amorphous form of InGaZnO₄, O atom (neighbours Zn at 2.02 Å (which has 4 O), In at 2.10 Å (5 O), In at 2.14 Å (4 O), In at 2.21 Å (5 O); 2.66 Å from the defect) at an O vacancy (charge +1; the missing O was bonded to 3 In; nearest metals In at 1.9 Å, In at 2.0 Å, In at 2.2 Å, Zn at 3.1 Å and In at 3.2 Å)
functional: LAK on r2SCAN geometries
remark: not checked against measurements; a learned potential made the glass; it may ionize in a larger cell; this form is never the stable one in HSE06
isotropic hyperfine interaction constant of the ¹⁷O nucleus: -86.0 MHz
smallest-magnitude principal value of the ¹⁷O hyperfine tensor: -72.0 MHz
intermediate-magnitude principal component of the oxygen-17 hyperfine interaction: -72.0 MHz
principal ¹⁷O hyperfine coupling constant of largest magnitude: -113 MHz